{"formula": "film of cadmium(10-11) (P63/mmc) on cadmium selenide (110) (F-43m)", "xc": "r²SCAN+rVV10", "interface dipole [eV]": -0.89}
{"formula": "film of bismuth oxyselenide (103) (I4/mmm) on silicon diselenide (110) (Ibam)", "xc": "r²SCAN+rVV10", "interface dipole [eV]": 0.12}
{"formula": "film of barium titanate (11-20) (R3m) on zinc cyanamide (110) (I-42d)", "xc": "r²SCAN+rVV10", "interface dipole [eV]": -1.62}
{"formula": "2D heterostructure molybdenum disulfide/MgPSe3", "xc": "r²SCAN+rVV10", "interface dipole [eV]": 0.091}
{"formula": "film of boron carbide (010) (Cm) on thorium disulfide (100) (Pnma)", "xc": "r²SCAN+rVV10", "interface dipole [eV]": -0.50}
{"formula": "R3m Ga3PO7(11-20) on P-3m1 Tm2O2S(0001)", "xc": "r²SCAN+rVV10", "interface dipole [eV]": 0.34}
{"formula": "I4/mcm W5Si3(110) on P3221 SiO2(01-11)", "xc": "r²SCAN+rVV10", "interface dipole [eV]": -0.91}
{"formula": "film of zirconium disilicide (010) (Cmcm) on sodium nitrate (10-14) (R-3c)", "xc": "r²SCAN+rVV10", "interface dipole [eV]": 0.97}
{"formula": "film of gallium(111) (Cmce) on CaTa4O11(10-12) (P6322)", "xc": "r²SCAN+rVV10", "interface dipole [eV]": 0.44}
{"formula": "Pm-3m FeNi3(100) on P3121 GeO2(10-11)", "xc": "r²SCAN+rVV10", "interface dipole [eV]": -0.32}
{"formula": "film of bismuth oxytelluride (101) (I4/mmm) on lutetium tantalate (010) (P2/c)", "xc": "r²SCAN+rVV10", "interface dipole [eV]": -0.27}
{"formula": "BiTeI on Cu2WS4", "xc": "r²SCAN+rVV10", "interface dipole [eV]": -0.021}